Simulation summary

When Ba8Sb4H2O (space group I4/mmm) is calculated with r²SCAN+rVV10, the quadrupole coupling size (H) is 0.0035 MHz and the highest NQR line (H) is 0.0026 MHz.
When Ga3RuCo2Zr3 (space group P-62m) is calculated with r2SCAN, the quadrupole coupling size (Co) is 84.4 MHz, the highest NQR line (Co) is 18.1 MHz, the field gradient Vzz (Ru) is 14.6 ×10²¹ V/m², the field gradient's asymmetry (Ru) is 0.00, the quadrupole coupling size (Ru) is 162 MHz and the highest NQR line (Ru) is 48.6 MHz.
When BiZr2Sc2Sb (space group I4mm) is calculated with r2SCAN, the quadrupole coupling size (Bi) is 32.6 MHz, the highest NQR line (Bi) is 5.44 MHz, the field gradient Vzz (Sb) is -1.78 ×10²¹ V/m², the field gradient's asymmetry (Sb) is 0.00, the quadrupole coupling size (Sb) is 23.3 MHz and the highest NQR line (Sb) is 6.99 MHz.
When RbClF2 (space group P6_3/mmc) is calculated with r2SCAN, the quadrupole coupling size (Cl) is 144 MHz, the highest NQR line (Cl) is 71.9 MHz, the field gradient Vzz (F) is 22.2 ×10²¹ V/m² and the field gradient's asymmetry (F) is 0.00.
When BiCaSrSbO6 (space group P222) is calculated with r2SCAN, the quadrupole coupling size (Sb) is 12.2 MHz and the highest NQR line (Sb) is 3.42 MHz.
When BaCaPt10 (space group Pmmm) is calculated with r2SCAN, the quadrupole coupling size (Ca) is 3.17 MHz and the highest NQR line (Ca) is 0.679 MHz.
We ran r2SCAN on Al3NiMg3Ge2 (space group P-62m) and found that its quadrupole coupling size (Ni) is 14.6 MHz, its highest NQR line (Ni) is 7.32 MHz, its field gradient Vzz (Al) is -1.20 ×10²¹ V/m², its field gradient's asymmetry (Al) is 0.96, its quadrupole coupling size (Al) is 4.26 MHz and its highest NQR line (Al) is 1.13 MHz.
When NbS2Br2 (space group C2/m) is calculated with r²SCAN+rVV10, the quadrupole coupling size (Br) is 196 MHz and the highest NQR line (Br) is 107 MHz.
We ran r²SCAN+U on CoPtO2 (space group R-3m) and found that its quadrupole coupling size (O) is 3.01 MHz and its highest NQR line (O) is 0.902 MHz.
We ran r²SCAN+rVV10 on ZnCa2SbP (space group P2_1/m) and found that its quadrupole coupling size (Sb) is 53.5 MHz, its highest NQR line (Sb) is 14.6 MHz, its field gradient Vzz (P) is 3.53 ×10²¹ V/m² and its field gradient's asymmetry (P) is 0.70.
We ran r2SCAN on Sc6AsN2S3 (space group C2/m) and found that its quadrupole coupling size (N) is 0.516 MHz and its highest NQR line (N) is 0.442 MHz.
When PuAcYO6 (space group P-31c) is calculated with r²SCAN+U, the quadrupole coupling size (O) is 2.20 MHz and the highest NQR line (O) is 0.643 MHz.
When TlFeS2O8 (space group R-3) is calculated with r²SCAN+U, the quadrupole coupling size (S) is 4.65 MHz and the highest NQR line (S) is 2.33 MHz.
When Ta3V2Ga3 (space group P63/mcm) is calculated with r2SCAN, the quadrupole coupling size (V) is 3.33 MHz, the highest NQR line (V) is 0.714 MHz, the field gradient Vzz (Ga) is 6.15 ×10²¹ V/m², the field gradient's asymmetry (Ga) is 0.52, the quadrupole coupling size (Ga) is 25.4 MHz and the highest NQR line (Ga) is 13.3 MHz.
We ran r2SCAN on ZrCaLi2S4 (space group P2/m) and found that its quadrupole coupling size (Zr) is 30.6 MHz and its highest NQR line (Zr) is 9.15 MHz.
When NbSr3As3O (space group Pnma) is calculated with r²SCAN+rVV10, the quadrupole coupling size (O) is 0.253 MHz and the highest NQR line (O) is 0.071 MHz.
When LiBaYCl6 (space group P-31c) is calculated with r²SCAN+rVV10, the quadrupole coupling size (Ba) is 9.71 MHz, the highest NQR line (Ba) is 4.85 MHz, the field gradient Vzz (Y) is 0.25 ×10²¹ V/m², the field gradient's asymmetry (Y) is 0.00, the field gradient Vzz (Cl) is 3.20 ×10²¹ V/m² and the field gradient's asymmetry (Cl) is 0.87.
When NiKCs2F6 (space group I4/mmm) is calculated with r²SCAN+U, the quadrupole coupling size (K) is 1.71 MHz, the highest NQR line (K) is 0.853 MHz, the field gradient Vzz (Ni) is 15.6 ×10²¹ V/m², the field gradient's asymmetry (Ni) is 0.00, the quadrupole coupling size (Ni) is 61.0 MHz and the highest NQR line (Ni) is 30.5 MHz.
When MoNb6Ti2 (space group P-1) is calculated with r2SCAN, the quadrupole coupling size (Mo) is 1.69 MHz and the highest NQR line (Mo) is 0.487 MHz.
When PdCo3Sc2 (space group P6_3/mmc) is calculated with r2SCAN, the quadrupole coupling size (Co) is 9.88 MHz, the highest NQR line (Co) is 2.11 MHz, the field gradient Vzz (Pd) is -13.3 ×10²¹ V/m², the field gradient's asymmetry (Pd) is 0.00, the quadrupole coupling size (Pd) is 213 MHz and the highest NQR line (Pd) is 63.8 MHz.
We ran r2SCAN on La2Mn2O3Se2 (space group I4/mmm) and found that its quadrupole coupling size (Mn) is 64.9 MHz, its highest NQR line (Mn) is 19.5 MHz, its field gradient Vzz (Se) is 1.47 ×10²¹ V/m² and its field gradient's asymmetry (Se) is 0.00.
We ran r2SCAN on NbZr2HfO (space group P4/mmm) and found that its quadrupole coupling size (Zr) is 12.8 MHz, its highest NQR line (Zr) is 3.83 MHz, its field gradient Vzz (Nb) is 1.67 ×10²¹ V/m², its field gradient's asymmetry (Nb) is 0.00, its quadrupole coupling size (Nb) is 12.9 MHz and its highest NQR line (Nb) is 2.15 MHz.
When UPdCu4 (space group F-43m) is calculated with r2SCAN, the quadrupole coupling size (Cu) is 23.8 MHz and the highest NQR line (Cu) is 11.9 MHz.
We ran r2SCAN on Zr2BiS (space group R3m) and found that its quadrupole coupling size (S) is 2.68 MHz and its highest NQR line (S) is 1.34 MHz.
When MnLaSrN4 (space group P2_1/m) is calculated with r2SCAN, the quadrupole coupling size (La) is 59.4 MHz, the highest NQR line (La) is 11.8 MHz, the field gradient Vzz (Mn) is -2.33 ×10²¹ V/m², the field gradient's asymmetry (Mn) is 0.01, the quadrupole coupling size (Mn) is 18.6 MHz and the highest NQR line (Mn) is 5.57 MHz.
We ran r²SCAN+U+rVV10 on VCs2Cl4F2 (space group C2/m) and found that its quadrupole coupling size (V) is 0.377 MHz, its highest NQR line (V) is 0.079 MHz, its field gradient Vzz (Cl) is 12.1 ×10²¹ V/m², its field gradient's asymmetry (Cl) is 0.15, its quadrupole coupling size (Cl) is 23.9 MHz and its highest NQR line (Cl) is 12.0 MHz.
When Zn2Cu5Mg (space group Immm) is calculated with r2SCAN, the quadrupole coupling size (Zn) is 13.0 MHz and the highest NQR line (Zn) is 3.83 MHz.
When BiGaPd6 (space group P4/mmm) is calculated with r2SCAN, the quadrupole coupling size (Bi) is 63.0 MHz and the highest NQR line (Bi) is 10.5 MHz.
We ran r²SCAN+rVV10 on C5H10ClNO (space group P212121) and found that its quadrupole coupling size (N) is 2.84 MHz, its highest NQR line (N) is 2.17 MHz, its field gradient Vzz (Cl) is 6.16 ×10²¹ V/m², its field gradient's asymmetry (Cl) is 0.07, its quadrupole coupling size (Cl) is 12.2 MHz and its highest NQR line (Cl) is 6.09 MHz.
When C8H16N2NiS2 (space group C2/c) is calculated with r²SCAN+rVV10, the quadrupole coupling size (Ni) is 58.4 MHz, the highest NQR line (Ni) is 29.3 MHz, the field gradient Vzz (S) is 20.3 ×10²¹ V/m², the field gradient's asymmetry (S) is 0.72, the quadrupole coupling size (S) is 34.1 MHz and the highest NQR line (S) is 18.5 MHz.
When In2CuCa8 (space group C2/m) is calculated with r2SCAN, the quadrupole coupling size (In) is 153 MHz and the highest NQR line (In) is 25.1 MHz.
When Na3Cr3TiSe8 (space group R-3m) is calculated with r2SCAN, the quadrupole coupling size (Cr) is 3.02 MHz, the highest NQR line (Cr) is 1.53 MHz, the field gradient Vzz (Ti) is 0.142 ×10²¹ V/m², the field gradient's asymmetry (Ti) is 0.00, the quadrupole coupling size (Ti) is 0.847 MHz and the highest NQR line (Ti) is 0.181 MHz.